First-principles data

Crystal, Space group, Case, Functional, Remark, Result
AuRhHf4, "P4/mmm, No. 123", "Y atom occupying a Hf lattice site (13-fold site), 1 in every 16 substituted", HSE06 hybrid DFT, -, electronic DOS in a window of about ±0.4 eV centered on the Fermi energy 0.465 states/eV per atom
(11-20)-oriented Zn2MgSrSi2 surface, "P-3m1, No. 164", 8.4 Å slab, HSE06 hybrid DFT, doubtful: it includes the strain energy of another functional's geometry, γ_surf 0.70 J m-2
Sn4S4Se3Te, "Cm, No. 8", "Ga atom occupying a Sn lattice site (site 3 of 3), 1 in every 8 substituted", HSE06 hybrid DFT, -, calculated largest spacing between adjacent energy levels near the Fermi level 0.329 eV; calculated occupied-unoccupied gap 0.000 eV
scheelite-type ScLiF4, -, -, optPBE-vdW, -, calculated lowest direct band-gap energy E_dir 6.338 eV
Sc5As3, "P63/mcm, No. 193", -, MS1, -, electronic DOS in a window of about ±0.4 eV centered on the Fermi energy 0.692 states/eV per atom
Zn2AgMg5, "I4/mcm, No. 140", -, r2SCAN meta-GGA, "doubtful: the k-mesh, or the interpolation on it, may be too coarse", unit cell dimension a 7.053 Å; unit-cell parameter c 12.47 Å
TiZrBa2O6, "P4mm, No. 99", "Ta atom occupying a Zr lattice site, 1 in every 4 substituted", DD-PBE0, -, calculated occupied-unoccupied gap 0.000 eV
Sn2AlLa9, "P4/mmm, No. 123", "In atom occupying a Sn lattice site, 1 in every 4 substituted", HSE06 hybrid DFT, doubtful: it includes the strain energy of another functional's geometry, substitutional energy 0.63 eV
Ca3SiO, "Imma, No. 74", "Sc atom occupying a Ca lattice site (11-fold site), 16.7% Sc-doped", DFT-LDA, -, calculated occupied-unoccupied gap 0.000 eV
In3Ir2TiZr2, "Amm2, No. 38", -, DFT (PBEsol), -, enthalpy of formation -0.59 eV atom⁻¹
SnMo6Se8 Chevrel phase, -, "Sb atom occupying a Sn lattice site, 1 in every 4 substituted", DFT (PBEsol), -, substitutional energy 0.75 eV
In4AgCuAs2Te4, "C222, No. 21", -, HSE06 hybrid DFT, doubtful: it includes the strain energy of another functional's geometry, alloy formation enthalpy from the I-4m2 parent compounds CuIn2AsTe2 and AgIn2AsTe2 1.750 meV/atom
(10-10)-oriented Sn3Cu2Au surface, "P-3m1, No. 164", 7.3 Å slab, DFT (PBEsol), -, E_vac − EF 4.27 eV
SrMg2Rh2, P4/mbm, "neutral Sr vacancy, 30-atom cell, from the pure elements", DFT (PBEsol), -, energy of formation 1.21 eV
RuRbF6, -, "(11-20) surface slab, approx. thickness 8 Å, Br instead of the outermost F", HISS, -, maximum site-projected spin moment 1.934 μB
Zr2V3Ir, R-3m, "Mn substituting for V, 1 in 12", r2SCAN meta-GGA, "doubtful: the average over energy may be far from the value at the Fermi level itself, and can even change the other way", electronic DOS in a window of about ±0.4 eV centered on the Fermi energy 0.777 states/eV per atom
2H-NbS2, -, "Y atom occupying a Nb lattice site, 1 in every 8 substituted", HISS, "doubtful: the cells may differ in a second way, such as a distortion that only some of them made, so their differences needn't come from the stated change", electronic DOS in a window of about ±0.4 eV centered on the Fermi energy 0.261 states/eV per atom
Al5PAs2Sb2, "R3m, No. 160", "neutral Cu interstitial, supercell of 40 atoms", r2SCAN meta-GGA, "doubtful: the moment doesn't fit the electron count, so bands are partly filled on this k-mesh", net magnetic moment of the simulation cell (spin only) 0.556 μB; maximum site-projected spin moment 0.060 μB
ordered Sn0.4375Si0.0625Ge0.5, "Cm, No. 8", -, r2SCAN meta-GGA, -, unit cell dimension a 7.413 Å; cell length b 4.280 Å; unit-cell parameter c 28.33 Å
CsLiTlBi, R3m, "(11-20) surface, 4.9 Å film", HSE06 hybrid DFT, -, E_vac − E_CBM 2.16 eV
(11-20)-oriented CuNiCo5 surface, "R3m, No. 160", 6.1 Å slab, DFT (PBEsol), -, E_vac − EF 4.60 eV
Cd2SnO4, C2/m, "(100) surface, 10.0 Å film", DFT (PBEsol), -, E_vac − E_CBM 5.46 eV
NiCo2Fe13, "P4/mmm, No. 123", "Pd atom occupying a Co lattice site (site 1 of 2), 1 in every 4 substituted", r2SCAN meta-GGA, -, substitutional energy 0.45 eV
PdLi2TeO6, "R3, No. 146", "neutral O monovacancy (site 1 of 2), 40-atom simulation cell, with respect to the elemental phases", DFT (PBEsol), -, energy of formation 2.35 eV
Sn3Au8Ba3, "P-1, No. 2", "As atom occupying a Sn lattice site (5-fold site), 1 in every 6 substituted", MACE-MPA-0 (machine-learned potential), -, substitutional energy 0.16 eV
ZnMgGe4O10, "C2, No. 5", -, rigid-ion Morse (force field), -, highest phonon frequency at q = 0 for the cell used in the calculation 951.8 1/cm; alloy formation enthalpy from the C2/c parent compounds MgGe2O5 and ZnGe2O5 0.203 meV/atom
(11-20)-oriented BiSr2I surface, "R-3m, No. 166", 7.3 Å slab, HSE06 hybrid DFT, -, calculated band-gap energy 0.77 eV
Fe2Mo, P63/mmc, -, HSEsol, -, magnetic moment per atom 1.90 μB per atom
(10-11)-oriented Ga4Mn3 surface, "R-3m, No. 166", 7.1 Å slab, r2SCAN meta-GGA, -, magnetic moment per atom 1.56 μB per atom
ordered GeS1.5Se0.5, -, atomically thin sheet, DFT (PBEsol), -, E_vac − EF 5.76 eV
ordered Pt2Ge0.2Si0.8, "C2/m, No. 12", "Cu atom occupying a Pt lattice site (next to 1 Ge, 6 Pt and 3 Si), 5% Cu-doped", BEEF-vdW, -, electronic DOS in a window of about ±0.4 eV centered on the Fermi energy 0.285 states/eV per atom
(10-10)-oriented InSc2N surface, "P63/mmc, No. 194", 8.4 Å slab, r2SCAN meta-GGA, -, γ_surf 1.74 J m-2